Computed values

| crystal | case | functional | remark | log10[uptake rate on Cu(111) / uptake rate on SiOCH] at 250 °C | log10[uptake rate on Cu(111) / uptake rate on SiOCH] at 400 °C |
|---|---|---|---|---|---|
| pristine Cu(111) against a methylated amorphous SiO2 model of SiOCH bearing 2.8 Si-CH3 and 1.4 OH groups per nm² | initial uptake of Si2Cl6 after the inhibitor (dimethylamino)trimethylsilane (100 Pa; a layer with a one-molecule gap in each cell wherever it stays, which leaves SiOCH with none), precursor partial pressure 10 Pa | transition-state theory on optB88-vdW//r2SCAN+rVV10 (no better than guessing on published processes) | r2SCAN+rVV10 missed its lab check on sticking probabilities; first steps on ideal surfaces, not a film's selectivity; one patch of a glass that a learned potential made; the slab may have a lower form; this approach missed its lab check on selectivity; uptake on Cu(111) may be too low | 1.4 | 1.2 |